Calculated properties

r2SCAN+rVV10 on rescaled rev-vdW-DF2 geometries run on Ti_Ni substitutional defect in the first atomic layer of the Ni-terminated δ-Ni2Si(100) surface, lattice constants ordered b < a < c (remark: the same calculation in rev-vdW-DF2 missed its lab check on pure metals) finished: segregation energy ΔE_seg referenced to a like site 4.4 Å beneath the surface (negative values favour this site) = -0.28 eV
ωB97X-D3(BJ) run on gaseous AlCl(OMe), name: chloro(methoxo)aluminium finished: energy of zero-point vibrations = 1.188 eV, lowest harmonic vibrational frequency = 84 1/cm, highest harmonic frequency ω_max = 3116 1/cm
rev-vdW-DF2//r2SCAN+rVV10 run on β-Si3N4(0001) slab capped with 6.0 NH2/nm² and 6.0 NH/nm², etch step (*N)2(*NH)SiBr + HF(g) + H2O(g) → (*N)2SiBrF···*NH2 + H2O(g) (HF adding across the Si-N back bond (to *NH), with H2O as the proton's relay), supercell cross-section 1.50 nm² (remark: r2SCAN+rVV10 missed its lab check on barriers) finished: Ea (from the adsorbed state) = 1.51 eV, ΔETS vs. isolated reactants = 0.39 eV
r²SCAN run on tungsten vacancy in amorphous W50Si20N30, mean value over the sites sampled (remark: not checked against measurements; a learned potential made the glass; sites were chosen for an easy hop of the host's atom) finished: vacancy formation energy relative to bulk W = 1.31 eV
r2SCAN ΔSCF on r2SCAN+rVV10 geometries run on hydroxylated m-HfO2(-111) with terminal and bridging OH coverages of 2.3 and 2.3 nm⁻², O atom (in C7H12HfNO; bonded to H and Hf, and to Hf of the surface) of the adsorbed product of the step O-Hf(C5H5)(NMe2)2* + H2O → O-Hf(C5H5)(NMe2)(OH)* + HNMe2 (earlier: HfCp(NMe2)3 binds at O-H and loses NMe2 as HNMe2), adsorption density 0.76 nm⁻² (remark: its lab check passed, but had no case like this; the product may have lower forms) finished: O 1s core ionization energy (relative to the vacuum level of the surface with no adsorbate, calibrated using one experimental peak) = 537.31 eV, O 1s binding energy shift relative to the substrate peak = 2.11 eV, initial-state contribution to the O 1s core-level shift relative to the substrate peak = 1.06 eV, final-state component of the O 1s CLS (referenced to the substrate line) = 1.05 eV
transition-state theory on rev-vdW-DF2//r2SCAN+rVV10 run on amorphous Al2O3 film surface with an areal OH density of 7.2/nm², MoCl5 adsorbed on a full inhibitor layer of methanethiol (bound by MeSH + OH* → CH3S* + H2O; 4.5 per nm²), less one molecule per cell,, lateral cell area 1.11 nm², under 10 Pa of gas (remark: not checked against measurements; one patch of a glass that a learned potential made; the slab has a lower form; with estimated vibrations) finished: log10 of the equilibrium site occupancy (fraction of sites) by the intact molecule at 400 °C, neglecting reactions = -4.6
RPBE//r2SCAN+rVV10 run on Cl-passivated Si0.5Ge0.5(100)-2×1 (1 Cl/dimer atom) at an added O coverage of 0.8 atoms nm⁻², reaction H2O(g) → O(surface) + H2(g), 1.23 nm^2 surface supercell (remark: r2SCAN+rVV10 missed its lab check on metals; a rebuilt layer, which a real surface needn't reach; one random arrangement of the alloy) finished: mean energy change of the reaction on going from zero to this coverage = -0.63 eV
binary-encounter-Bethe (BEB) theory on Hartree-Fock orbitals with an ωB97M-V threshold run on gaseous Ga(GeH3)Cl2, name: dichloro(germyl)gallium (remark: not checked against measurements) finished: total ionisation cross section σ_ion for 100 eV electrons = 12.5 Å², total ionisation cross section σ_ion for 200 eV electrons = 9.73 Å², total ionisation cross section σ_ion for 500 eV electrons = 5.72 Å², total ionisation cross section σ_ion for 1000 eV electrons = 3.51 Å²